DFT results

| formula | space group | system | functional | gadolinium Bader net charge at a total defect charge of +1 [e] |
|---|---|---|---|---|
| Ge4SeS3 | P-1 | Gd on Ge's site, an ordered alloy, on the 2i site with 3 S neighbours at a mean 2.44 Å | r²SCAN+rVV10 | 1.91 |